Simulation summary

SrAg3Ga2 in P6/mmm
functional: DFT (r2SCAN)
DOS within ~0.4 eV of EF: 0.430 states/eV per atom